Simulation summary

ordered FeGa0.2Al0.8 (P4/mmm) by LDA (remark: doubtful: it includes the strain energy of another functional's geometry) → energy of formation -0.36 eV/atom
VHfS4 (I-4), spins alternating (101) planes by HSE06 → largest spin moment on one atom 1.028 μB